Simulation summary

We ran r2SCAN+rVV10 on Ga4BiSb3 in P-43m, #215 (wavelength: 270, thickness: 10) and found that its reflectance at 270 nm is 56 %, its plasmonic quality −ε1/ε2 at 270 nm is 0.49, its lightness L* is 71, its redness a* is 2, its yellowness b* is 3 and its chroma C* is 3.